{"formula": "monoclinic SiO2", "sg": "C2, #5", "case": "under biaxial strain of -0.8% in the (010) plane", "xc": "non-SCC DFTB (tight binding)", "elastic strain energy [meV per atom]": 0.551, "half-trace of the in-plane stress tensor (compression negative) [GPa]": -0.774}
{"formula": "orthorhombic Ti4Co3Cu", "sg": "Pmmm, #47", "case": "strained +1.5% in shear between [100] and [010]", "xc": "EAM (force field)", "elastic strain energy [meV per atom]": 0.870, "shear stress component [GPa]": 1.298}
{"formula": "CdSe", "sg": "R3m", "case": "-2% uniaxial strain along [1-100]", "xc": "Stillinger-Weber (force field)", "elastic strain energy [meV per atom]": 2.872, "stress along the uniaxial loading direction (positive for tension) [GPa]": -1.655}
{"formula": "rhombohedral ordered Ga0.5Al0.5BN2", "sg": "R3m, #160", "case": "under biaxial strain of -0.5% in the (0001) plane", "xc": "r2SCAN", "elastic strain energy [meV per atom]": 0.885, "half-trace of the in-plane stress tensor (compression negative) [GPa]": -2.944}
{"formula": "BaSrSn2N4", "sg": "I-4", "case": "-0.5% uniaxial strain along [110]", "xc": "PBEsol", "elastic strain energy [meV per atom]": 0.039, "stress along the uniaxial loading direction (positive for tension) [GPa]": -0.143}
{"formula": "trigonal AlSCl", "sg": "P3m1, #156", "case": "[1-100] axis strained uniaxially by +1%", "xc": "r²SCAN+D3(BJ)", "elastic strain energy [meV per atom]": 0.616, "stress along the uniaxial loading direction (positive for tension) [GPa]": 0.851}
{"formula": "tetragonal ordered Mg0.75Zn0.25O", "sg": "P4/mmm, #123", "case": "[100] axis strained uniaxially by -3%", "xc": "LDA", "elastic strain energy [meV per atom]": 8.653, "stress along the uniaxial loading direction (positive for tension) [GPa]": -10.04}
{"formula": "tetragonal Sc2ZnGeN4", "sg": "I-4, #82", "case": "+2.4% biaxial strain in (110), no Poisson relaxation", "xc": "r2SCAN", "elastic strain energy [meV per atom]": 16.01, "half-trace of the in-plane stress tensor (compression negative) [GPa]": 7.941}
{"formula": "33R-SiC", "sg": "R3m, #160", "case": "under biaxial strain of +1% in the (11-20) plane", "xc": "Tersoff (force field)", "elastic strain energy [meV per atom]": 3.411, "half-trace of the in-plane stress tensor (compression negative) [GPa]": 5.491}
{"formula": "α-Si3N4", "case": "under biaxial strain of +3% in the (11-20) plane", "xc": "PET-OMat-S (machine-learned potential)", "elastic strain energy [meV per atom]": 26.20, "half-trace of the in-plane stress tensor (compression negative) [GPa]": 12.82}
{"formula": "rhombohedral CsPbBr3", "sg": "R-3c, #167", "case": "under biaxial strain of -3% in the (0001) plane", "xc": "r2SCAN", "elastic strain energy [meV per atom]": 6.666, "half-trace of the in-plane stress tensor (compression negative) [GPa]": -0.846}
{"formula": "SrHfO3", "sg": "Cmcm", "case": "+1.5% biaxial strain in the (001) plane", "xc": "optB88-vdW", "elastic strain energy [meV per atom]": 5.511, "half-trace of the in-plane stress tensor (compression negative) [GPa]": 4.192}